Computed values

| Formula | Space group | Theory | Remark | Electron effective mass m* [mₑ] |
|---|---|---|---|---|
| ScTaO$_4$ | I4$_1$md | SCAN | - | 0.94 |
| ordered Mg$_2$Si$_{0.25}$Ge$_{0.75}$ | Pm$\bar{3}$m | DFT-LDA | doubtful: the gap is so narrow that the bands may be inverted | 0.23 |
| CdHgZnTe$_3$ | Imm2 | GLLB-SC | - | 0.05 |
| MgGeN2 | P3m1 | GLLB-SC | - | 0.17 |